r²SCAN+rVV10 predicts that Rh(001) on HfO2(001) (tetragonal zirconia structure) has an interfacial distance of 1.71 Å.
r2SCAN gives crystalline Zr3TiN4 on amorphous Al2O3 with 2 O/nm² between them (remark: a learned potential made the glass) an electrode work function (WF) after interface cleavage of 4.750 eV and an unrelaxed work of separation of 3.574 J m-2.
r²SCAN+rVV10 with HSE06 band edges predicts that CoF2 (100) (P42/mnm)/SrTiO3 (110) (Pm-3m) has a valence band offset (CoF2 relative to SrTiO3) of 0.33 eV and a conduction band offset (CoF2 relative to SrTiO3) of 1.96 eV.
r²SCAN with HSE06 band edges gives PtSn on c-BN(110) (remark: this method failed its lab check) an n-type Schottky barrier height of 2.60 eV and a p-type Schottky barrier height of 3.19 eV.